DFT results

We ran B3LYP-D4/C-PCM with no outer waters on [Cr(C2H3N3)(H2O)5]3+ (solvent: water) (octahedral, quartet, ligand bound by 1 ring N, protonated at ring N; ligand, in any protonation state: 1,2,4-triazole) and found that its Cr–N(ring) distance is 2.023 Å, its shortest Cr–Ow bond distance is 1.994 Å and its longest Cr–OH2 bond length is 2.015 Å.
When aqueous-phase [Cr(CH3N5)(OH)(H2O)4]2+ (octahedral, quartet, ligand bound by 1 ring N, protonated at ring N; ligand, in any protonation state: 5-aminotetrazolate) is calculated with B3LYP-D4/C-PCM with no outer waters, the Cr–N(ring) distance is 2.043 Å, the r(Cr-OH) is 1.864 Å, the shortest Cr–Ow bond distance is 2.024 Å and the longest Cr–OH2 bond length is 2.070 Å.